Calculated properties

| formula | symmetry | case | method | remark | result |
|---|---|---|---|---|---|
| HfO2 | Pca21 | Ta on Hf's site, charge -2, spin 1/2, about C1 symmetry, nucleus: O with 3 Hf at 2.05 to 2.49 Å and 1 Ta at 2.10 Å, 2.1 Å from the atom with the most spin | PBEsol on HSE06 geometries | this charge is never the stable one; the electron may be partly the host's own | isotropic ¹⁷O hyperfine coupling a 0.63 MHz; axial ¹⁷O hyperfine coupling b (A∥ = a + 2b) -4.64 MHz; quadrupole coupling eQVzz/h of ¹⁷O -1.34 MHz; net spin on the atom (in its Voronoi cell) 0.054 electrons |
| substitutional Te on the Se sublattice next to an adjacent V_Se in the same Se sublayer of unsupported monolayer 2H-WSe₂ | - | - | HSE06 | a lower bound, as the guest's own compounds aren't counted; not checked against measurements | formation energy when neutral (W-rich, with Te from solid Te) 1.78 eV; formation energy when neutral (Se-rich, with Te from solid Te) 3.72 eV |
| Ni(CO)₄ on the Ni-terminated (100) surface of δ-Ni₂Si (axes b < a < c) bearing 3.8 CO species per nm² | - | slab cell with a surface area of 1.05 nm² | rev-vdW-DF2 | this method missed its lab check on clean surfaces; the layer rearranges into a higher form than its reference, and a lower one may exist; it may split as it lands; an adsorbed state may be short-lived | change in adsorption energy from the clean surface (positive if weaker) 0.34 eV |
| SiO₂(101) (α-cristobalite, 4.9 single silanols/nm²) | - | reaction O-AlMe(OiPr)* + NH2 → O-AlMe(OCMe2)* + NH3 (hydrogen abstraction by a radical; following O-H* + AlMe2(OiPr) → O-AlMe(OiPr)* + CH4; the grafted Al is bonded to one O and one OH of the surface), A_cell = 1.63 nm² | r²SCAN+rVV10 | the saddle may be that of another motion; charges from the smooth valence density | Bader charge of the reacting C atom at the transition state 0.61 e; Bader charge of the reacting H atom at the transition state -0.07 e; Bader charge of the reacting N atom at the transition state -0.88 e |
| (101̄0) surface of GaN with one NH₂ group bound to each outermost gallium atom and one hydrogen atom to each outermost nitrogen atom | - | surface N atom (bonded to 2 H and Ga, and to Mo of the adsorbate; 0.1 Å above the adsorbate-free surface's top heavy atom) beside intact adsorbed MoO2Cl2, at a coverage of 1.01/nm² | r²SCAN+rVV10 | - | bond length N-H 1.02 Å; bond length N-Ga 1.91 Å; bond length N-Mo (to the adsorbate) 2.40 Å |
| ZrSi2 | Cmcm | interstitial Ga | optB86b-vdW on r²SCAN geometries | not checked against measurements; it pushes an atom of Si off its site | solution energy (against bulk Ga) 2.92 eV |
| NZr | Fm3̄m | [111] tensile deformation with full transverse and shear relaxation | RPBE | the same calculation in r2SCAN missed its lab check; in r2SCAN an instability sets in before the peak | ideal tensile strength (first peak of the true stress) 82.4 GPa |
| clean aluminum (111) surface | - | ordered monolayer of the thiol C12H26S (R-SH → RS* + ½ H2, R = dodecyl), 4.84 × 10¹⁴ molecules/cm², 1 per cell | r²SCAN+rVV10 on rev-vdW-DF2 geometries | not checked against measurements; a thicker slab binds a little more weakly | reaction energy per molecule (from the uncoated surface and the gas, negative if favourable) -2.02 eV |
| TiO₂ in the rutile structure with Ti partially replaced by Ga and P (1 and 1, respectively, in 16 formula units) | - | stress-free P1 phase, most stable arrangement tested, ideal rutile frame with a ≤ b, single-domain state at fixed strain and 0 K | LDA | the same calculation in r2SCAN+rVV10 missed its lab check; the rutile cell can't hold a distortion that may lower it; the cell is polar, so this may be a frozen ferroelectric's response; undoped rutile TiO2 comes out much too soft | permittivity between fields of ±1 MV/cm (along c) 135; polarization induced by 1 MV/cm (along c, in the stiffer sense) 11.72 μC/cm²; energy density stored at 1 MV/cm (along c, in the stiffer sense) 5.42 J/cm³; polarization induced by 1 MV/cm (along c, in the softer sense) 12.02 μC/cm²; energy density stored at 1 MV/cm (along c, in the softer sense) 5.66 J/cm³ |
| Zr at the coincidence-site interface formed by Ru(0001) and 3C-SiC(111) with Si termination | - | one solute per 0.76 nm² of interface, lattice-matched at 4:3 surface cells with a 30° twist, mismatch strain of 1.4% and 1.4% taken up by SiC | r²SCAN | not checked against measurements; an idealized interface, with no sites tried inside the SiC; a lower, rearranged form on a fracture surface isn't counted | free-surface segregation energy from a substitutional site in bulk Ru (negative if bound) (solute on the Ru fracture surface) -1.38 eV |
| TiSi2 | Cmcm | interstitial N next to a vacancy of Si, vacancy on the 4c Si site whose nearest neighbor is Si at 2.51 Å, in a hole beside the vacant site | PBEsol | not checked against measurements | formation energy relative to that of N's most stable site (extreme Ti-rich limit, where a native defect costs no energy) 0.10 eV; formation energy relative to that of N's most stable site (extreme Si-rich limit, where a native defect costs no energy) 1.87 eV; formation energy relative to that of N's most stable site (chemical potentials midway between their two extremes) 0.17 eV |
| the reaction Ni(CH2CHCH2)2* → Ni(CH2CHCH2)(CH2CCH2)* + H* on Si-terminated NiSi2(111) precovered with 5.2 CH2CHCH2 per nm² | - | 1.15 nm² cell | optB88-vdW//rev-vdW-DF2 | the same calculation in rev-vdW-DF2 missed its lab check on clean surfaces' barriers; the layer has a lower arrangement that the search missed; the surface itself rearranges; the search may have missed a lower arrangement of the layer | energy of the transition state relative to the gas-phase reactant 1.92 eV |
| the third transition state in the aqueous cleavage of the Si-N bond of SiF3-N(CH3)2 (a cluster model of SiCN) by HF2⁻ | - | 3 further explicit waters, etchant at 1 mol/L, associative path; at this point: Si-F forms | ωB97M-V/SMD//B3LYP-D4 | - | Si-N Wiberg bond order (bond to the leaving group) 0.46; intrinsic atomic orbital charge on the central Si 2.03 e; intrinsic atomic orbital charge on the leaving N -0.49 e; Si-F Wiberg bond order (forming bond) 0.05 |
| the gas-phase protolysis Ru(Me-amd)2(CO)2 + (CH3)3CNH2 → Ru((CH3)3CNH)(Me-amd)(CO)2 + HMe-amd | - | HMe-amd: N,N'-dimethylacetamidine, Me-amd: N,N'-dimethylacetamidinate | transition-state theory with Eckart tunneling on ωB97M-V//ωB97X-D3(BJ) (ωB97X-V for some structures) | this method missed its lab check on rates; in ωB97M-V at 300 °C it's limited by the products' separation, so only an upper bound; overstated, as the saddle lies below the reactants; a second search found a slower path, over a saddle | log10 of the rate constant in cm³ molecule⁻¹ s⁻¹ (100 °C, high-pressure limit) -24.4; log10 of the rate constant in cm³ molecule⁻¹ s⁻¹ (200 °C, high-pressure limit) -21.0; log10 of the rate constant in cm³ molecule⁻¹ s⁻¹ (300 °C, high-pressure limit) -18.7; log10 of the rate constant in cm³ molecule⁻¹ s⁻¹ (400 °C, high-pressure limit) -17.1 |
| Ge segregant at the N-terminated Cu(111)/WC-type TaN(0001) coincidence interface | - | one solute per 0.66 nm² of interface, lattice-matched at 4:3 surface cells with a 30° twist, mismatch strain of -0.6% and -0.6% taken up by TaN | RPBE | the same calculation in r2SCAN missed its lab check; an idealized interface, with no sites tried inside the TaN; the fracture surfaces are metastable | Rice-Wang change in the work of separation per solute atom (negative if embrittling) (solute on the Cu fracture surface) -0.56 eV |
| non-crystalline In–Ga–Zn oxide with [In]:[Ga]:[Zn] = 3:1:1 | - | Ga atom (neighbours O at 1.83, 1.88 and 1.88 Å; H at 1.63 Å; nearest metal Ga at 3.14 Å; 1.63 Å from the defect) at an O vacancy holding two H (charge 0; as two H on metals; the missing O was bonded to 2 In and 1 Ga; nearest metals In at 1.8 Å, Ga at 2.0 Å, In at 2.9 Å, Zn at 3.1 Å and In at 3.3 Å) | r²SCAN ΔSCF | not checked against measurements; a learned potential made the glass; includes a lasting rearrangement of the glass | core-level Ga 2p binding-energy shift (relative to its element's mean in the defect-free film) 0.40 eV |
| OH-terminated amorphous InGaZnO₄ (6.9 OH/nm²) | - | reaction O-Zr(C5H5)(NMe2)2* + H2O → O-Zr(C5H5)(NMe2)(OH)* + HNMe2 (co-reactant's ligand exchange; following O-H* + ZrCp(NMe2)3 → O-Zr(C5H5)(NMe2)2* + HNMe2; the grafted Zr is bonded to two O of the surface), in-plane supercell area 1.16 nm² | transition-state theory on HSE06-D3(BJ)//r²SCAN+rVV10 | r2SCAN+rVV10 missed its lab check on barriers; a higher saddle may lie on the way; a lower path may exist; one patch of a glass that a learned potential made; the products lie above the transition state; the saddle may be that of another motion | log10 of the rate constant of crossing the barrier in s⁻¹ (from the adsorbed state, 400 °C) 7.6 |
| thermal ALD of Cu on Cu(111) from Cu(P(CH3)3)Cp, then HCOOH | - | doses: 10 Pa for 2 s then 100 Pa for 10 s, with 5 s purges | a mean-field microkinetic model on optB88-vdW//rev-vdW-DF2 (worse than guessing on published processes) | this model missed its lab check; the precursor already loosens a ligand as it lands; the model has no sink for the precursor's carbon, so any that stays limits growth; no sign that the precursor is stable | highest temperature of the ALD window (scanned from 50 to 400 °C) 400 °C |
| Al7BN8 | Cm | Bi on Al's site, an ordered alloy, on the 4b site with 4 N neighbours at a mean 1.88 Å | HSE06 | - | zero phonon line (electron capture at charge +1) 3.05 eV; relaxation energy (electron capture at charge +1) 0.79 eV; mean phonon energy (electron capture at charge +1) 90 meV; lower bound on the Huang Rhys factor (electron capture at charge +1) 8.8; classical barrier to nonradiative capture (electron capture at charge +1) 1.60 eV; emission peak if radiative (electron capture at charge +1) 2.26 eV |
| AlN | - | complex formed by a substitutional boron impurity at the aluminum site and a hydrogen interstitial defect (B_Al–Hᵢ), charge 0, spin 1/2, about Cs symmetry, nucleus: H with 1 N at 1.02 Å, part of the defect, 1.88 Å from the atom with the most spin | HSE06 | this charge is never the stable one | principal ¹H hyperfine value (smallest in size) -6.89 MHz; principal ¹H hyperfine value (middle in size) -7.10 MHz; principal ¹H hyperfine value (largest in size) 16.0 MHz |
| the aqueous cleavage of the Si-N bond of Si(NH2)2(OH)-NHSiH3 (a cluster model of silicon nitride) by F⁻ | - | 2 further explicit waters, etchant at 1 mol/L, associative path | LC-ωPBE-D3(BJ)/SMD//B3LYP-D4 | this method missed its lab check; the change with temperature is unreliable; ωB97M-V's Si-N barriers are far below those from measured etch rates | log10 of the Eyring rate per bond in s⁻¹ (80 °C, 1 mol/L of etchant) 1.2 |
| gaseous GaC8ClH19N in the saturated vapor over solid Ga2(NEt2)2(tBu)2Cl2 | - | 1 formula unit per primitive cell of the P1̄ molecular crystal | PBE0-D4//rev-vdW-DF2 | the same calculation in rev-vdW-DF2 missed its lab check on differences between like compounds; melting and decomposition are ignored; this method overstates metal-organics' vapor pressures, on average over tenfold; a very soft mode may overstate the entropy and pressure | mole fraction (at the temperature where the vapor pressure is 1 Torr) 1.8e-05 |
| gas-phase ligand exchange Al(CH3CH(CH3)O)(CH3)2 + GeH4 → AlH(CH3CH(CH3)O)(CH3) + GeH3CH3 | - | - | transition-state theory with Eckart tunneling on PW6B95-D3(BJ)//ωB97X-D3(BJ) | not checked against measurements | log10 of the rate constant in cm³ molecule⁻¹ s⁻¹ (100 °C, high-pressure limit) -32.2; log10 of the rate constant in cm³ molecule⁻¹ s⁻¹ (200 °C, high-pressure limit) -28.5; log10 of the rate constant in cm³ molecule⁻¹ s⁻¹ (300 °C, high-pressure limit) -26.1; log10 of the rate constant in cm³ molecule⁻¹ s⁻¹ (400 °C, high-pressure limit) -24.3 |
| sixth intermediate in the aqueous cleavage of the Si-N bond of Si(NH2)2(OH)-NHSiH3 (a cluster model of silicon nitride) by HF | - | 2 further explicit waters, etchant at 1 mol/L, associative path; at this point: adduct | ωB97M-V/SMD//B3LYP-D4 | - | Si-N Wiberg bond order (bond to the leaving group) 0.40; intrinsic atomic orbital charge on the central Si 1.80 e; intrinsic atomic orbital charge on the leaving N -0.93 e; Si-F Wiberg bond order (new bond) 0.47 |
| Co | P6₃/mmc | freestanding 1.7 nm (101̄0) film, 16 atomic layers thick, both Co surface layers 0.71 Å above the subsurface layer as cut, current in the [0001] direction at 300 K | RPBE on rescaled PBEsol geometries | not checked against measurements | ballistic conductance per width (Fermi level shifted by -0.2 eV) 22.2 G₀/nm; ballistic conductance per width (Fermi level shifted by -0.1 eV) 22.0 G₀/nm; ballistic conductance per width (Fermi level shifted by +0.1 eV) 24.0 G₀/nm; ballistic conductance per width (Fermi level shifted by +0.2 eV) 24.4 G₀/nm |
| rearranged form of bare β-Si3N4(0001) | - | one impact of a neutral 50 eV Ar atom, incident at 55° from the normal, on a line that passes 0.82 Å from N 0.5 Å below the top and 1.53 Å from Si 1.9 Å below the top, slab at 0 K, depths below the host's highest atom, negative above it | r²SCAN molecular dynamics | one trajectory, not a mean | gain in potential energy (at 25.9 fs) 1.46 eV; gain in potential energy (at 30.2 fs) 5.89 eV; gain in potential energy (at 42.1 fs) 25.69 eV; gain in potential energy (at 43.4 fs) 26.63 eV; gain in potential energy (at 56.7 fs) 22.61 eV; gain in potential energy (at 87.2 fs) 27.87 eV |
| amorphous Ga-Zn mixed oxide with a molar Ga-to-Zn ratio of 2:1 | - | O atom (bonded to 1 Ga and 2 Zn; 3.19 Å from the defect) at interstitial H (charge -1; as H on metal; nearest metals Zn at 1.7 Å, Zn at 1.7 Å, Ga at 2.5 Å, Ga at 3.1 Å and Ga at 3.3 Å) | HSE06 on r²SCAN geometries | such values missed their lab check; a learned potential made the glass; usually not the lowest form at this charge; includes a lasting rearrangement of the glass | quadrupole coupling C_Q of ¹⁷O 4.87 MHz |
| amorphous In-Zn mixed oxide with a molar In-to-Zn ratio of 1:2 | - | In atom (bonded to 5 O; to 6 O without the defect; 2.50 Å from the defect) at an O vacancy (charge 0; the missing O was bonded to 2 In and 2 Zn; nearest metals In at 1.5 Å, Zn at 1.9 Å, Zn at 2.4 Å, In at 2.5 Å and Zn at 2.9 Å) | LAK on r²SCAN geometries | such values missed their lab check, which had only other elements; a learned potential made the glass; includes a lasting rearrangement of the glass | quadrupole coupling C_Q of ¹¹⁵In 232 MHz |
| non-crystalline In–Ga–Zn oxide with [In]:[Ga]:[Zn] = 2:3:1 | - | In atom (neighbours O at 2.08, 2.08, 2.11, 2.12 and 2.25 Å; nearest metal Ga at 3.17 Å; 4.44 Å from the defect) at an O vacancy with one H 3.4 Å away (charge 0; as H on metal; the missing O was bonded to 2 In and 2 Ga; the metals nearest to the vacant site are In at 2.2 Å, In at 2.3 Å, Zn at 2.4 Å, In at 2.7 Å and Ga at 3.2 Å) | r²SCAN | not checked against measurements; a learned potential made the glass; this method's Ga and In couplings were 30 to 70% too small in two measured radicals; the isotropic part lacks core polarization; this form is never the stable one in HSE06 | isotropic ¹¹⁵In hyperfine coupling 130 MHz; principal ¹¹⁵In hyperfine value (smallest in size) 127 MHz; principal ¹¹⁵In hyperfine value (middle in size) 128 MHz; principal ¹¹⁵In hyperfine value (largest in size) 136 MHz |
| TeZn | - | substitutional phosphorus impurity at the tellurium site (PTe), charge -1, Td symmetry, local vibrational mode: the highest of 2, 3-fold degenerate | HSE06 at r²SCAN's lattice | - | harmonic wavenumber (64-site cell, one k-point) 344 cm-1 |
| amorphous In-Ga mixed oxide with a molar In-to-Ga ratio of 1:2 | - | O atom (bonded to 2 In and 1 Ga; 2.17 Å from the defect) at interstitial H (charge +1; as a hydroxyl; nearest metals Ga at 2.4 Å, Ga at 2.5 Å, In at 3.0 Å, Ga at 3.2 Å and Ga at 3.3 Å) | LAK on r²SCAN geometries | such values missed their lab check; a learned potential made the glass; includes a lasting rearrangement of the glass | quadrupole coupling C_Q of ¹⁷O 3.80 MHz |
| boundary diffusion of Sb in hcp Ru along the (112̄1)[11̄00] symmetric tilt boundary | - | - | r²SCAN | this method missed its lab check | energy of the substitutional Sb above the most stable state of Sb there 0.00 eV; energy of the pair of substitutional Sb and a vacancy on Ru sites above the most stable state of Sb there 1.21 eV |